crystal & space group & method & remark & ω$_{max}$(Γ) [1/cm] \\
\hline
Ag$_{2}$CdTiS$_{2}$Te$_{2}$ & No. 42 & PET-OMat-S (machine-learned potential) & without LO-TO splitting & 383 \\
Sr$_{2}$H$_{2}$BrI & No. 99 & PBEsol & without LO-TO splitting & 898 \\